## CuBiSe2 in Pnma
r2SCAN+rVV10 results
wave-like tunneling fraction of the lattice thermal conductivity at room temperature from r2SCAN with van der Waals corrections: 7 %
mean fractional phonon linewidth ⟨Γ/ω⟩ at room temperature from vdW-corrected r²SCAN: 4.6 %
mean free path above which phonons carry half of the heat at room temperature (Boltzmann transport, r²SCAN): 45.5 nm
isotropic average of the lattice thermal conductivity tensor at room temperature without isotopic disorder (phonon Boltzmann equation, r2SCAN meta-GGA): 1.50 W/(m K)
Γ_4ph/Γ_total of heat-carrying phonons at room temperature (r2SCAN, BTE): 17 %
κL along the highest-κ direction at room temperature (r2SCAN, BTE): 2.22 W/(m K)